compound	symmetry	method	spin polarization P close to the Fermi level [%]	largest single-site spin moment (m_max) [Bohr magnetons]
MgCr5Se8	F-43m, cubic	TPSS	99.82	3.622